Calculated properties

[MACE-MPA-0 (machine-learned potential)] NaAg3HfO4 (P-43m): mean atomic volume = 20.9 A^3/atom
[SevenNet-l3i5 (machine-learned potential)] KTlZn2Bi2 (P-3m1): arithmetic mean of the Voigt and Reuss shear moduli = 7.31 GPa, Young's modulus (Voigt–Reuss–Hill average) = 19.28 GPa, C11 = 39.22 GPa, C12 = 23.44 GPa, C13 = 8.70 GPa, C33 = 18.62 GPa
[WC] MnAl6Sn2 (P-62m): magnetic moment per atom = 0.05 μ_B/atom
[hybrid DFT (HSE06)] trigonal ZrIn2Cl6 (P-31m), pressure: 1.5 GPa: theoretical band gap Eg = 2.59 eV
[DFT (LDA)] tetragonal TaSc2Mg2 (I4/mmm): N(E) within ~0.2 eV of EF = 1.025 states/eV per atom
[B3LYP] akimotoite (MgSiO3) (R-3): theoretical band gap Eg = 8.62 eV [experimental value: MgSiO3 (enstatite, Pbca): band gap 8.8 eV (300 K, normal-incidence specular reflectance)]
[revTPSS] orthorhombic AlCuNiRh (Pmmm) (remark: doubtful: it includes the strain energy of another functional's geometry): formation energy from the elements = -0.45 eV/atom
[DFT (r2SCAN)] trigonal RhBaSeO6 (P312): N(E) within ~0.2 eV of EF = 0.458 states/eV per atom, near-EF spin polarization = -99.39 %, highest spin magnetic moment among all atomic sites = 0.550 Bohr magnetons
[hybrid DFT (HSE06)] NbW4CrN6 (P-6m2), spins alternating (10-10) planes: magnetic moment per atom = 0.00 μ_B/atom
[DFT (r2SCAN)] monoclinic MoSr2O5 (C2): theoretical band gap Eg = 3.31 eV
[hybrid DFT (HSE06)] triclinic SnZn2Ag4SiO8 (P1), (100) plane strained biaxially by -2.4%, remaining dimensions unchanged: average nearest-neighbor distance ⟨dNN⟩ = 1.933 Å, smallest first-neighbour distance of tin = 1.932 Å, maximum distance from Sn to its first-shell neighbors = 1.943 Å
[r²SCAN+rVV10] orthorhombic InNi4 (Imma): mean atomic volume = 12.2 A^3/atom
[PBEsol+D3] trigonal Al2Mg2S2Se3 (P-3m1): reciprocal of the direction-averaged inverse hole effective mass = 0.528 m0
[PBEsol+D3] trigonal ZnMg2O3 (P-3m1) (remark: doubtful: it includes the strain energy of another functional's geometry): formation energy from the elements = -2.36 eV/atom
[PET-OMAD-S (machine-learned potential)] tetragonal Sn2MgLu (P4/nmm): mean atomic volume = 23.7 A^3/atom
[PBEsol+SOC] Pu2InGe (P4/mmm) (remark: not the ground state): theoretical band gap Eg = 0.00 eV